Crystal & Symmetry & Theory & Shear modulus (Hill average) [GPa] & Young's modulus (Hill average) [GPa] & Elastic constant C11 [GPa] & Elastic constant C12 [GPa] & Elastic constant C13 [GPa] & Elastic constant C33 [GPa] \\
\hline
Os₄IrCoSi₂ (osmium iridium cobalt silicide) & P4̄m2, No. 115 & PET-OMat-S (machine-learned potential) & 97.29 & 263.2 & 383.9 & 271.5 & 235.2 & 424.3 \\